Simulation summary

Within GGA-PBEsol, orthorhombic Fe2NiPd intermetallic [Cmmm] (cell parameters taken from Fe2PtPd) is found to have a density of electronic states g(E) within roughly 0.2 eV on either side of the Fermi level of 0.745 states/eV per atom, an average Fermi velocity of 3.970 10⁵ m/s, a spin polarisation in the vicinity of the Fermi level of -59.18 % and a max. atomic spin moment ms of 2.927 Bohr magnetons. Within MACE-MPA-0 (machine-learned potential), tetragonal Rh3NiAl4 intermetallic [P4/mmm] is found to have an E_f of -1.0 eV atom⁻¹. triclinic Hg2I4BrCl [P1] was studied in r2SCAN+D3(BJ), where its conduction-band effective mass equals 0.77 m₀. monoclinic Ca6S5Te [C2/m] was studied in GW (G0W0 from r2SCAN), where its computed lowest direct band-gap energy E_dir equals 4.356 eV. monoclinic BaHOAt [C2/m] was studied in HSE, where its maximum phonon frequency at Γ (simulation cell) equals 3810 cm-1. rhombohedral In5As4Sb [R3m] (at a pressure of 0.5 GPa) was studied in PET-OMAD-S (machine-learned potential) (remark: without LO-TO splitting), where its highest Γ-point phonon frequency equals 219 cm-1. tetragonal Mo2Al intermetallic [I4/mcm] was studied in r2SCAN+rVV10, where its density of electronic states g(E) within roughly 0.2 eV on either side of the Fermi level equals 0.676 states/eV per atom. tetragonal Hf4RhAg intermetallic [P4/mmm] was studied in HSEsol, where its cell volume per atom equals 19 Å³/atom.